First-principles data

When a Ga atom (neighbours O at 1.85, 1.86, 2.02 and 2.09 Å; H at 1.72 Å; nearest metal Zn at 2.91 Å; 1.72 Å from the defect) at interstitial H (charge -1; as H on metal; nearest metals Ga at 1.7 Å, Zn at 1.7 Å, Zn at 3.4 Å, In at 3.6 Å and Zn at 3.6 Å) in amorphous InGaZnO4 with a low mass density of 4.75 g cm⁻³ is calculated with HSE06 ΔSCF on r2SCAN geometries (remark: not checked against measurements; a learned potential made the glass; usually not the lowest form at this charge; without the cell's charged background, about 0.2 eV higher per unit of positive charge), the XPS chemical shift ΔE_b of the Ga 2p level relative to its mean in the defect-free film is -0.53 eV.